First-principles data

SevenNet-0 (machine-learned potential) gives As substituting for Ge in PtGe2 (Pnnm) (1 in 16) a substitution energy of -0.14 eV.